formula; case; method; remark; min of the two reacting H-O distances at the TS [angstrom]; transition-state H-O distance of the reacting pairs, longer of the two [angstrom]; min of the two reacting Hf-O distances at the TS [angstrom]; transition-state Hf-O distance of the reacting pairs, longer of the two [angstrom]
a-SiO2 with an OH site density of 4.1 sites/nm²; "reaction O-H* + HfCp(OMe)3 → O-Hf(C5H5)(OMe)2* + MeOH (HfCp(OMe)3 = (cyclopentadienyl)trimethoxohafnium) at a full inhibitor layer of acetic acid (bound by AcOH + OH* → C2H3O2* + H2O; 3.4 per nm²), less one molecule per cell,, lateral cell area: 1.45 nm²"; r2SCAN+rVV10; "one patch of a glass that a learned potential made; the slab has a lower form"; 1.09; 1.36; 2.09; 2.38